Simulation summary

| Crystal | Space group | Method | E_form [eV per atom] |
|---|---|---|---|
| rhombohedral Bi₂Hf₃ | R3̄m | DFT (PBEsol) | -0.16 |